[transition-state theory on rev-vdW-DF2//r²SCAN+rVV10 (no better than guessing on published processes)] Mo(110) (bare) vs. AlN(0001) (top Al atoms: 75% NH₂, 25% NH₃), initial uptake of MoO2Cl2 after the inhibitor acetylacetone (enol) (100 Pa; a full layer wherever it stays), at 10 Pa precursor (remark: this method missed its lab check on sticking probabilities; first steps on ideal surfaces, not a film's selectivity; the limits are for a further step that takes 1 s or no time; this approach missed its lab check on selectivity; uptake on AlN is rough; uptake on Mo(110) is rough): log10 uptake-rate ratio, Mo(110) over AlN, at 250 °C (lower bound) = -3.2, log10 uptake-rate ratio, Mo(110) over AlN, at 400 °C (lower bound) = -2.5, log10 uptake-rate ratio, Mo(110) over AlN, at 550 °C (lower bound) = -4.1, upper limit of log10(R_Mo(110)/R_AlN) for uptake at 250 °C = -0.1, upper limit of log10(R_Mo(110)/R_AlN) for uptake at 400 °C = -0.1, upper limit of log10(R_Mo(110)/R_AlN) for uptake at 550 °C = 0.4